{"formula": "alpha-quartz SiO2", "sg": "P3221", "case": "B on Si's site next to interstitial F, charge -1, C1 symmetry", "xc": "DFT-r2SCAN", "average distance between the defect B atom and 3 neighboring O atoms [Å]": 1.365, "F–Si bond length at the defect [Å]": 1.638, "total spin magnetic moment [μ_B]": 1}